Calculated properties

DFT (PBEsol) predicts that GaN$_{2}$Y in R$\bar{3}$m has a volume of 12 Å³ per atom.
DFT (PBE) gives MnNi in P4/mmm (cell parameters taken from IrMn) a bulk modulus of 113 GPa.
HSE06+SOC predicts that zinc-blende AlP in F$\bar{4}$3m has a computed smallest direct gap of 3.990 eV. In the lab, it shows a smallest direct gap of 3.62 eV.
GLLB-SC predicts that MgO$_{2}$Zn in P$\bar{4}$m2 (+1.2% (001) biaxial strain) has an electron effective mass of 0.35 electron masses.
MACE-MPA-0 (machine-learned potential) gives Al$_{3}$As$_{2}$Sb in P3m1 (-1.5% (0001) biaxial strain) a volume of 25 Å³ per atom.
PBE+D3(BJ) gives TaReS3Se in P3m1 a density of 8.237 g/cm³, a mean distance to the nearest neighbour of 2.446 Å, a lattice constant a of 3.275 Å, a lattice constant c of 11.77 Å and a mean distance from the Ta site to its 6 nearest neighbours of 2.461 Å.
DFT (PBE) predicts that Cd$_{2}$SSe in P3m1 has a formation energy of -0.6 eV per atom.
PET-OMat-S (machine-learned potential) gives W6PtAl in Pm-3 (remark: without LO-TO splitting) a highest zone-center phonon of 326 cm⁻¹.
DFT (PBE) predicts that Co$_{3}$Li$_{2}$NiO$_{8}$ in R3m (pressure: 1.5 GPa) has a density of states within about 0.4 eV of the Fermi level of 0.570 states/eV per atom, a spin polarisation near the Fermi level of 19.06 % and a largest spin moment on one atom of 1.507 μB.
GLLB-SC gives BaCa$_{2}$S$_{3}$ in P$\bar{3}$m1 an electron effective mass of 0.46 electron masses.
DFT (r2SCAN) gives Ba2LuMn4O8 in Cmmm a magnetic moment of 1.2 μB per atom.
r²SCAN+rVV10 predicts that Pt3NiGeSi3 in Pm (+2% uniaxial strain along [001]) has a computed band gap of 0.0 eV.